First-principles data

At the r²SCAN level, the (100) face of Pu2Pd2In in P4/mbm, no. 127 (film thickness 3.7 Å) (remark: not the ground state; doubtful: it includes the strain energy of another functional's geometry) shows a surface energy of 1.18 J/m².

At the r2SCAN+rVV10 level, LiMgInO3 in Imm2, no. 44 shows a calculated largest energy gap near the Fermi level of 3.256 eV and a calculated E_LUMO − E_HOMO of 3.256 eV.

At the r2SCAN+D3(BJ)-ATM level, the Au_{Cd} defect in chalcopyrite cadmium silicon diarsenide (1/10 substitution) shows a net spin magnetisation per cell of 0.926 μB and a maximum local spin moment of 0.143 μB.

According to GGA-PBEsol, Pd3AuCu4Sn4 in I4mm, no. 107 has a formation energy referenced to the P4/nmm phases of PdCuSn and AuCuSn of 4.213 meV atom⁻¹.

At the r2SCAN+rVV10 level, the Co_{i}^0 defect in HfCoAl2 in P4/mmm, no. 123 (32-atom supercell, elemental reference states) (remark: doubtful: it includes the strain energy of another functional's geometry) shows an energy of formation of 2.61 eV.

According to SevenNet-l3i5 (machine-learned potential), the Xe_{i}^0 defect in SrPdGe3 in I4mm, no. 107 (25-atom supercell, elemental reference states) has an energy of formation of 4.84 eV.

At the GGA-PBEsol level, the (110) face of HfZrCoNi in Amm2, no. 38 (film thickness 6.3 Å) shows a density of states within about 0.2 eV of the Fermi energy of 0.934 states/eV per atom.

At the HSE06 level, the Na_{Ru}^0 defect in NaSr2RuO6 in P2_1/c, no. 14 (40 atoms per supercell) shows a calculated largest energy gap near the Fermi level of 0.514 eV, a calculated E_LUMO − E_HOMO of 0.514 eV, a net spin magnetisation per cell of 3 μB and a maximum local spin moment of 0.777 μB.

According to GGA-PBEsol, the (110) face of CsCl-type iron monosilicide (film thickness 13.5 Å) has a surface energy of 2.00 J/m².

At the PBEsol+DMFT level, V2MoO6 in P4_2/mnm, no. 136 shows a largest persistent d-electron local moment in the paramagnet of 0.584 μB, a largest instantaneous d-shell magnetic moment of 1.651 μB and a m*/m_band of 1.746.

At the r2SCAN+SOC level, the (100) face of SrPtCuAs2 in P4/nmm, no. 129 (film thickness 8.7 Å) shows a calculated bandgap energy of 0.00 eV.

At the EAM (force field) level, WPd5Pt3 in Imm2, no. 44 shows a modulus of rigidity (Hill average) of 49.58 GPa, a Young's modulus (Voigt–Reuss–Hill average) of 138.9 GPa, a highest phonon frequency at q = 0 for the cell used in the calculation of 189.5 cm⁻¹, a formation energy referenced to the I4/mmm phases of WPt8 and WPd8 of 0.260 meV atom⁻¹, a Hill-averaged Poisson ratio of 0.401 and a longitudinal acoustic velocity (polycrystalline average) of 4.336 km s⁻¹.

According to r2SCAN+D3(BJ), the (100) face of SrLa4Se5 in I4/mmm, no. 139 (film thickness 8.5 Å) (remark: doubtful: it includes the strain energy of another functional's geometry) has a surface energy of 1.10 J/m².

At the r2SCAN+SOC level, the Pd_{Ge}^0 defect in PdGeTe in P2_13, no. 198 (24-atom supercell, elemental reference states) (remark: doubtful: it includes the strain energy of another functional's geometry) shows an energy of formation of 0.91 eV.

According to r2SCAN+rVV10, Y4CSn2 in I4/mmm, no. 139 has an average volume per atom of 25.9 Å³ per atom.

At the r²SCAN level, the V_{Pb}^0 defect in HPbSeBr in C2/m, no. 12 (24-atom supercell, elemental reference states) (remark: doubtful: it includes the strain energy of another functional's geometry) shows an energy of formation of 2.55 eV.

According to MACE-MPA-0 (machine-learned potential), scheelite-type CsTcO4 in I41/a has an average volume per atom of 23.1 Å³ per atom.

According to AM05, β-molybdenum digermanide has a density of states within about 0.4 eV of the Fermi energy of 0.248 states/eV per atom.

According to r²SCAN, the (110) face of NaFeGe2O6 pyroxene (film thickness 13.1 Å) (remark: not the ground state) has an electron affinity of 5.17 eV.

According to r2SCAN+D3(BJ), the Ag_{Te} defect (site 2 of 5) in Ga7Te10 in R32, no. 155 (1/20 substitution) (remark: doubtful) has a substitution energy E_sub of 1.98 eV.

According to HISS, the (11-20) face of trinickel carbide (Ni3C) in P6_322, no. 182 (film thickness 9.0 Å) has a density of states within about 0.2 eV of the Fermi energy of 0.356 states/eV per atom.

At the HSE06 level, Ta substituting for Hf (6-fold site) in Hf3Ge2 in P4/mbm (8.33% Ta) shows a density of states within about 0.4 eV of the Fermi energy of 0.431 states/eV per atom.

According to r²SCAN, a 2D form of WMoTeS2Se (remark: doubtful) has an electron affinity of 4.66 eV.

At the PBEsol+D3 level, the (11-20) surface of In4NP3 in P3m1 (4.0 Å film) (remark: doubtful: it includes the strain energy of another functional's geometry) shows a surface energy of 0.63 J/m².